Calculated properties

We ran ωB97X-D3(BJ) on gaseous Nb(CF3)Cl4⁻ (doublet, anion of: tetrachloro(trifluoromethyl)niobium) and found that its largest angle subtended at Nb by two Cl atoms is 124 °.